Simulation summary

[HSEsol] antimony selenide (Sb2Se3) (Pnma), ultrathin sheet, 2 layers: electron affinity = 4.21 eV; vs lab value: Sb2Se3 (Pnma): electron affinity = 4.15 eV
[HSE06@PBE] rhombohedral molybdenum disulfide, ultrathin sheet, 2 layers (remark: doubtful): electron affinity = 3.77 eV; vs lab value: MoS2 (P63/mmc): electron affinity = 4 eV
[PBEsol+D3(BJ)] Mg6S3Te2Se (P31m), (10-10) surface plane, 19.2 Å film: electron affinity = 3.65 eV
[LDA] ScTlS2 (P63/mmc), (11-20) surface, 7.5 Å film: electron affinity = 3.29 eV